Task: estimate the r2SCAN result for tetragonal EuCd11 (space group I41/amd).
Answer: N(E) within ~0.4 eV of E_F 0.495 states/eV per atom, spin polarization around the Fermi energy 54.66 % and largest local magnetic moment (spin contribution) 6.571 μB

Q: What does LDA give for a tetragonal W8Ru(100) slab (space group I4/mmm) (9.4 Å film)?
A: The N(E) within ~0.2 eV of E_F is 0.940 states/eV per atom.

Q: What does PET-OMAD-S (machine-learned potential) give for tetragonal Mo5Pt4 (space group I4/mmm)?
A: The cell volume per atom is 15.0 Å^3/atom.

Q: What does r2SCAN give for a neutral Mn vacancy defect (VMn) (site 1 of 2) in trigonal Sr3Mn2FeO9 (space group P3m1) (45-atom cell) (remark: doubtful)?
A: The N(E) within ~0.4 eV of E_F is 0.379 states/eV per atom.

Q: What does PET-OMAD-S (machine-learned potential) give for the (010) surface of InGaS2 (space group P21/m) (11.0 Å film)?
A: The surface energy per unit area is 0.28 J/m².

Task: estimate the HSEsol result for a 2D slab of monoclinic InSbS2Se (space group P21/m) (1 layer).
Answer: ionisation energy 6.30 eV

Q: What does N12 give for orthorhombic CaYPt2 (space group Amm2)?
A: The N(E) within ~0.2 eV of E_F is 0.443 states/eV per atom and the avg. Fermi velocity v_F is 5.168 10⁵ m/s.

Q: What does HSE06 give for neutral antisite Co on the vanadium sublattice (Co_{V}) (next to 1 Co and 13 V) in tetragonal V8Co (space group I4/mmm) (27-atom cell, Co-rich) (remark: doubtful: it includes the strain energy of another functional's geometry)?
A: The E_form is 0.02 eV.

Q: What does PET-OMat-S (machine-learned potential) give for the (110) surface of Sc3Te2S2 (space group C2/m) (10.7 Å film)?
A: The surface energy per unit area is 0.53 J/m².

Task: estimate the r2SCAN result for hexagonal Zr2InN (space group P63/mmc).
Answer: N(E) within ~0.4 eV of E_F 0.389 states/eV per atom

Task: estimate the revM06 result for SrGeH6 (space group R-3m).
Answer: cell volume per atom 10.6 Å^3/atom

Q: What does HISS give for orthorhombic Co5PdHfGe4 (space group Amm2)?
A: The cell volume per atom is 12.8 Å^3/atom.

Q: What does SG4 give for a hexagonal YZrB4(11-20) slab (space group P6/mmm) (6.4 Å film)?
A: The N(E) within ~0.2 eV of E_F is 0.555 states/eV per atom.

Task: estimate the r2SCAN-L result for a Gd dopant on a La site (GdLa) in tetragonal LaCoC (space group P42/mmc) (1 in 8) (remark: doubtful: it includes the strain energy of another functional's geometry).
Answer: ΔE_sub -0.70 eV

Task: estimate the PBEsol result for a hexagonal UCoAl(10-10) slab (space group P-62m) (22.3 Å film) (remark: doubtful).
Answer: N(E) within ~0.2 eV of E_F 1.540 states/eV per atom and largest local magnetic moment (spin contribution) 1.638 μB

Task: estimate the LDA result for neutral antisite In on the As sublattice (InAs) in trigonal In3As2Sb (space group P-3m1) (24-atom cell, from the pure elements).
Answer: E_form 0.49 eV